First-principles data

Within rVV10, Ca₂LaP₂ (space group R-3m, #166) is found to have a formation energy per atom of -1.2 eV/atom. TaTiWSi₆ (space group Fmm2, #42) was studied in rSCAN, where its formation energy per atom equals -0.3 eV/atom. YNbO4 (space group I41/amd) was studied in LDA (remark: doubtful: it includes the strain energy of another functional's geometry), where its formation energy per atom equals -3.4 eV/atom. V₂Pt (space group Fmmm, #69) was studied in MS1 (remark: doubtful: it includes the strain energy of another functional's geometry), where its formation energy per atom equals -0.5 eV/atom. Rb2Au2HfS4 (space group C222) was studied in PET-OMat-S (machine-learned potential), where its formation energy per atom equals -1.0 eV/atom. Ga₅BSb₆ (space group Pmm2, #25) was studied in r²SCAN+D3(BJ)-ATM, where its formation energy per atom equals -0.1 eV/atom. Cd₂Hg₃Te₅ (space group R3m, #160) was studied in PBEsol, where its formation energy per atom equals -0.2 eV/atom. Al₂Ga₃N₃O₃ (space group Pmm2, #25) was studied in MACE-MPA-0 (machine-learned potential), where its formation energy per atom equals -1.5 eV/atom.